Computed values

formula; system; method; remark; stable charge state throughout the Si band gap [e]
N on O's site near the interface of SiO2 on Si(001); 1.3 Å from interface 2 in a-SiO₂, coordinated by 2 Si; r2SCAN; "one site in one model; shallow levels aren't counted; includes a wider rearrangement of the stack"; -1